Co1 Li1 Rb1 Se2 in I-4m2 by SevenNet-0 (machine-learned potential) (remark: not the ground state) → arithmetic mean of the Voigt and Reuss shear moduli 10.65 GPa, isotropic Young's modulus in the Voigt–Reuss–Hill (VRH) scheme 27.36 GPa, elastic stiffness constant C11 43.95 GPa, elastic stiffness constant C12 7.97 GPa, elastic stiffness constant C13 14.03 GPa, elastic stiffness constant C33 30.98 GPa